Calculated properties

With HSE06 on r2SCAN+rVV10 geometries, we obtain for antipolar orthorhombic (Pbca) HfO2 with Al on 6.25% of the cation sites and V on 6.25% of the cation sites (stress-free, one quasi-random Hf28Al2V2O64 cell) (remark: not checked against measurements) a highest filled level relative to the polar Pca21 phase's (aligned at the anions) of 0.03 eV and a lowest empty level relative to the polar Pca21 phase's (aligned at the anions) of -0.25 eV.
With HSE06 on r2SCAN+rVV10 geometries, we obtain for non-polar orthorhombic (Pbcn) HfO2 with La on 12.5% of the cation sites and compensating vacancies on 3.12% of the O sites, with the dopants clustered on neighbouring sites (stress-free, Hf28La4O62 cell) (remark: not checked against measurements; the polar phase is strongly distorted) a highest filled level relative to the polar Pca21 phase's (aligned at the anions) of -0.16 eV and a lowest empty level relative to the polar Pca21 phase's (aligned at the anions) of -0.92 eV.
With HSE06 on r2SCAN+rVV10 geometries, we obtain for monoclinic (P21/c) HfO2 with Ca on 6.25% of the cation sites and Nb on 12.5% of the cation sites (stress-free, one quasi-random Hf26Nb4Ca2O64 cell) (remark: not checked against measurements) a highest filled level relative to the polar Pca21 phase's (aligned at the anions) of -0.03 eV and a lowest empty level relative to the polar Pca21 phase's (aligned at the anions) of -0.02 eV.
Calculations on Hf0.75Zr0.25O2 + 12.5 at.% Gd (cation basis), orthorhombic Pbca, antipolar, with 3.12% of O sites empty to balance the dopant charge (fully relaxed, single Hf21Zr7Gd4O62 SQS) with HSE06 on r2SCAN+rVV10 geometries (remark: not checked against measurements; 4f levels left out) yield a highest filled level relative to the polar Pca21 phase's (aligned at the anions) of -0.06 eV and a lowest empty level relative to the polar Pca21 phase's (aligned at the anions) of -0.05 eV.
With HSE06 on r2SCAN+rVV10 geometries, we obtain for monoclinic-phase Hf0.5Zr0.5O2 (P21/c) with 3.12% of anion sites occupied by Se (fully relaxed, single Hf16Zr16O62Se2 SQS) (remark: not checked against measurements) a highest filled level relative to the polar Pca21 phase's (aligned at the anions) of -0.02 eV and a lowest empty level relative to the polar Pca21 phase's (aligned at the anions) of -0.06 eV.
Calculations on antipolar orthorhombic (Pbca) HfO2 with Gd on 12.5% of the cation sites and F on 6.25% of the anion sites (stress-free, one quasi-random Hf28Gd4O60F4 cell) with HSE06 on r2SCAN+rVV10 geometries (remark: not checked against measurements; 4f levels left out) yield a highest filled level relative to the polar Pca21 phase's (aligned at the anions) of -0.06 eV and a lowest empty level relative to the polar Pca21 phase's (aligned at the anions) of -0.10 eV.
With HSE06 on r2SCAN+rVV10 geometries, we obtain for antipolar orthorhombic (Pbca) HfO2 with Al on 3.12% of the cation sites and H on 1.56% of the anion sites (stress-free, one quasi-random Hf31AlO63H cell) (remark: not checked against measurements) a highest filled level relative to the polar Pca21 phase's (aligned at the anions) of -0.08 eV and a lowest empty level relative to the polar Pca21 phase's (aligned at the anions) of -0.05 eV.
Calculations on orthorhombic Hf0.5Zr0.5O2 (Pbcn, nonpolar) doped with 3.12 cation% La and 1.56 anion% H (fully relaxed, single Zr16Hf15LaO63H SQS) with HSE06 on r2SCAN+rVV10 geometries (remark: not checked against measurements) yield a highest filled level relative to the polar Pca21 phase's (aligned at the anions) of -0.26 eV and a lowest empty level relative to the polar Pca21 phase's (aligned at the anions) of 0.15 eV.